Computed values

Crystal & Space group & Case & Method & Remark & Result \\
\hline
PtNb$_2$S$_6$ & C2/m, monoclinic & sheet, 1 layer & DFT-LDA & - & work function 5.86 eV \\
KHI$_2$ & I4/mcm, tetragonal & - & PET-OMat-S (machine-learned potential) & - & Hill shear modulus 4.64 GPa; E$_{Hill}$ 11.87 GPa; elastic stiffness coefficient c$_{11}$ 17.08 GPa; elastic stiffness coefficient c$_{12}$ 11.55 GPa; elastic stiffness coefficient c$_{13}$ 3.67 GPa; elastic stiffness coefficient c$_{33}$ 12.80 GPa \\
YAu2Al2 & I4/mmm & neutral Al vacancy, 25-atom cell & SCAN+rVV10 & - & electronic density of states near the Fermi level (within about 0.4 eV) 0.473 states/eV per atom \\
SrCa$_3$Cu$_4$ & P3m1, trigonal & (11$\bar{2}$0) surface plane, 4.2 Å film & HISS & - & work function 2.96 eV \\
HfSTe & - & sheet & DFT-LDA & - & work function 5.10 eV \\
Ru$_2$Te$_3$ & R$\bar{3}$, rhombohedral & - & HISS & - & electronic density of states near the Fermi level (within about 0.4 eV) 0.321 states/eV per atom \\
Sc3RhGaAl2Sn2 & Amm2 & - & LAK & - & theoretical energy band gap 0.00 eV \\
MgCu$_2$In & Fm$\bar{3}$m, cubic & (110) surface plane, 8.9 Å film & r2SCAN meta-GGA & doubtful & electronic density of states near the Fermi level (within about 0.2 eV) 0.292 states/eV per atom \\
Cs$_2$TeO$_2$F$_4$ & C2/m, monoclinic & - & SevenNet-l3i5 (machine-learned potential) & - & bulk modulus B$_0$ 13 GPa \\
Sc2BiO2 & I4/mmm & (101) surface, 7.0 Å film & r2SCAN meta-GGA & - & surface formation energy 0.96 J/m^2 \\
Zr$_3$N$_2$ & R$\bar{3}$c, rhombohedral & Pb$_\text{Zr}$, 8.33% Pb & r2SCAN meta-GGA & - & cell parameter a 5.717 Å; lattice constant c 15.86 Å; ⟨d$_{NN}$⟩ (dopant site, 4-fold coordination) 2.690 Å; per-atom volume change ΔV/V$_0$ 2.915 % \\
Cd$_2$Ge$_2$PBiAs$_2$ & C2, monoclinic & - & DFT (PBEsol) & - & ρ 6.014 g/cc; nearest-neighbor distance averaged over all atoms 2.468 Å; cell parameter a 12.81 Å; lattice constant b 6.013 Å; lattice constant c 6.104 Å; β (conventional cell) 116.8 degrees \\
PtPdAgGa & P4mm, tetragonal & - & HSE06 hybrid DFT & - & electronic density of states near the Fermi level (within about 0.4 eV) 0.206 states/eV per atom \\
nickel monoboride & C2/c, monoclinic & neutral B$_\text{Ni}$, 32-atom cell & r2SCAN meta-GGA & - & average outward displacement of the defect's nearest neighbors -0.059 Å; max. displacement of host atoms 0.183 Å \\
TaPt$_3$Se$_6$Te$_2$ & P3m1, trigonal & - & r2SCAN+D3(BJ) & - & electronic density of states near the Fermi level (within about 0.4 eV) 0.341 states/eV per atom \\
WMoPt$_4$ & - & (110) film, about 8 Å thick, with Fe for the outermost Mo & HSE06 hybrid DFT & doubtful & electronic density of states near the Fermi level (within about 0.2 eV) 0.523 states/eV per atom \\